DFT results

Crystal & Case & Theory & Remark & Result \\
\hline
Ga-Zn-O in the amorphous phase (Ga:Zn at. ratio 1:5) & Zn atom (bonded to 4 O at 1.91 to 2.40 Å), defect-free, melt-quenched sample 5 & LAK on r2SCAN geometries & such values missed their lab check; a learned potential made the glass & ⁶⁷Zn NMR quadrupolar coupling parameter C_Q 44.9 MHz \\
aqueous oxidation of the Si-H bond of an edge SiH-H group on an H-capped ten-atom silicon cage modelling the Si(100) face, by H2O2 with HCl & 3 additional explicit water molecules, 1 M preassociated etchant, single-step oxidation & ωB97M-V/C-PCM//B3LYP-D4 & this method missed its lab check & G(reactant complex) − G(separated reactants) at 25 °C 35.5 kJ mol⁻¹; G_rel of the product complex (25 °C, reference: infinitely separated reactants) -394.7 kJ mol⁻¹ \\
InF3(01-12) surface & ligand transfer F* + Ga(NMe2)3 → NMe2* + GaF(NMe2)2, which hands NMe2 to a top In atom (originally bonded to 6 F), in-plane supercell area: 1.17 nm2 & HSE06-D3(BJ)//r2SCAN+rVV10 & r2SCAN+rVV10 missed its lab check on barriers; a higher saddle may lie on the way; a lower path may exist; the saddle may be that of another motion & intrinsic barrier from the adsorbed state 1.63 eV; energy of the transition state relative to the isolated reactants -1.28 eV \\
α-quartz SiO2(10-10) with 7.6 vicinal silanols per nm² & etch step (*O)SiF3 + HCl(g) → *OH + SiClF3(g) (HCl breaking the last Si-O back bond; once the site has reacted with 2 HF), 1.31 nm² cell & r2SCAN+rVV10 & - & newly formed O–H bond distance in the product state 0.97 Å \\